Simulation summary

revPBE predicts that platinum dialuminide in P4/mmm, no. 123 has a DOS near E$_{F}$ (about ±0.2 eV) of 0.430 states/eV per atom, a polycrystalline shear modulus in the Voigt-Reuss-Hill approximation of 44.56 GPa, a VRH-averaged elastic modulus E of 119.4 GPa, an elastic stiffness c11 of 217.3 GPa, an elastic stiffness c12 of 31.40 GPa and an elastic stiffness c13 of 116.4 GPa. DFT-PBE predicts that HfTiGe$_{2}$ in Cmmm, no. 65 has a DOS near E$_{F}$ (about ±0.2 eV) of 0.477 states/eV per atom. DFT-PBEsol gives Zr$_{5}$VC$_{4}$ in P$\bar{3}$m1, no. 164 a DOS near E$_{F}$ (about ±0.2 eV) of 0.318 states/eV per atom. DFT-PBE predicts that EuZn2CSe in P3m1 (-3% biaxial strain in the (0001) plane) (remark: doubtful) has a DOS near E$_{F}$ (about ±0.2 eV) of 0.347 states/eV per atom and a spin polarisation near the Fermi level of 96.79 %. DFT-r2SCAN predicts that Ba$_{2}$CuSe$_{3}$ in P$\bar{6}$, no. 174 (at 4.5 gigapascals) (remark: doubtful: the average over energy may be far from the value at the Fermi level itself, and can even change the other way) has a DOS near E$_{F}$ (about ±0.2 eV) of 0.959 states/eV per atom. optB88-vdW gives Ti2MoWCN in Imm2 (+1.5% biaxial strain in the (001) plane, other dimensions held) a DOS near E$_{F}$ (about ±0.2 eV) of 0.852 states/eV per atom, a strain energy per atom of 10.10 meV atom⁻¹ and a direction-averaged in-plane stress σ$_{ip}$ (positive for tension) of 7.982 GPa. DFT-PBE gives Cr$_{3}$Fe$_{3}$Sn$_{2}$ in P$\bar{6}$m2, no. 187 (uniaxially strained by +1% along [0001]) a DOS near E$_{F}$ (about ±0.2 eV) of 0.690 states/eV per atom, a spin polarisation near the Fermi level of 21.01 %, a largest local spin magnetic moment μ$_{spin}$ of 2.235 Bohr magnetons, a strain energy per atom of 1.003 meV atom⁻¹ and an applied uniaxial stress (σ > 0 for tension) of 2.365 GPa. DFT (LDA) predicts that Zn$_{2}$SbBr in R3m, no. 160 has a DOS near E$_{F}$ (about ±0.2 eV) of 0.147 states/eV per atom, a polycrystalline shear modulus in the Voigt-Reuss-Hill approximation of 10.60 GPa, a VRH-averaged elastic modulus E of 29.26 GPa, an elastic stiffness c11 of 68.81 GPa, an elastic stiffness c12 of 49.63 GPa and an elastic stiffness c13 of 22.97 GPa. DFT-PBEsol predicts that HfGe2 in Fddd has a DOS near E$_{F}$ (about ±0.2 eV) of 0.341 states/eV per atom. DFT (LDA) predicts that Ta$_{2}$NbGe$_{6}$ in C222, no. 21 has a DOS near E$_{F}$ (about ±0.2 eV) of 0.379 states/eV per atom. DFT (LDA) gives CoPt$_{2}$NiAl$_{4}$ in Pm, no. 6 (lattice parameters set to CoPt$_{2}$NiSi$_{4}$ values) a DOS near E$_{F}$ (about ±0.2 eV) of 0.491 states/eV per atom. GFN1-xTB (tight binding) gives titanium disulfide in P4$_{2}$/nmc, no. 137 (remark: doubtful) a DOS near E$_{F}$ (about ±0.2 eV) of 2.904 states/eV per atom. LDA (VWN) predicts that ZrVTi$_{2}$Si$_{4}$ in Pmmm, no. 47 has a DOS near E$_{F}$ (about ±0.2 eV) of 0.658 states/eV per atom. SCAN gives CoCuAl$_{4}$ in R$\bar{3}$m, no. 166 a DOS near E$_{F}$ (about ±0.2 eV) of 0.463 states/eV per atom. Measurements on Pt3Fe (Pm-3m) find an ordered moment of 3.3 μB (for Fe). DFT-PBE gives isoferroplatinum (Pt$_{3}$Fe) (remark: not the ground state) a DOS near E$_{F}$ (about ±0.2 eV) of 1.123 states/eV per atom, an average electron speed at the Fermi level of 3.035 10⁵ m/s, a spin polarisation near the Fermi level of -35.99 % and a largest local spin magnetic moment μ$_{spin}$ of 3.246 Bohr magnetons. DFT-r2SCAN predicts that hafnium monoboride in Fm$\bar{3}$m, no. 225 (lattice parameters set to HfC values) has a DOS near E$_{F}$ (about ±0.2 eV) of 0.460 states/eV per atom and an average electron speed at the Fermi level of 7.802 10⁵ m/s. revPBE gives ZrWTaC3 in P3m1 a DOS near E$_{F}$ (about ±0.2 eV) of 0.344 states/eV per atom. r2SCAN+rVV10 predicts that lanthanum nickel borocarbide in I4/mmm, no. 139 has a DOS near E$_{F}$ (about ±0.2 eV) of 0.348 states/eV per atom. DFT-PBE gives ZrTi$_{3}$Si$_{2}$Ge$_{2}$ in Pm, no. 6 a DOS near E$_{F}$ (about ±0.2 eV) of 0.370 states/eV per atom. DFT-PBEsol predicts that rutile tungsten dioxide in P4$_{2}$/mnm, no. 136 (remark: doubtful) has a DOS near E$_{F}$ (about ±0.2 eV) of 0.228 states/eV per atom. r2SCAN+rVV10 predicts that HfTaSe$_{4}$ in P$\bar{3}$m1, no. 164 (under +3.6% shear between [11$\bar{2}$0] and [0001]) has a DOS near E$_{F}$ (about ±0.2 eV) of 0.365 states/eV per atom. DFT (LDA) gives Zr$_{2}$SSe$_{2}$Te in P3m1, no. 156 (lattice parameters set to Mo$_{2}$SSe$_{2}$Te values) a DOS near E$_{F}$ (about ±0.2 eV) of 0.646 states/eV per atom. WC gives MoSiC$_{2}$ in P$\bar{4}$m2, no. 115 (+3% (001) biaxial strain, out-of-plane dimension fixed) a DOS near E$_{F}$ (about ±0.2 eV) of 0.673 states/eV per atom and an average electron speed at the Fermi level of 3.891 10⁵ m/s. DFT-PBE gives a sheet of NiO (+1.5% biaxial strain in its plane) a DOS near E$_{F}$ (about ±0.2 eV) of 0.658 states/eV per atom, a spin polarisation near the Fermi level of -43.12 % and a largest local spin magnetic moment μ$_{spin}$ of 0.897 Bohr magnetons.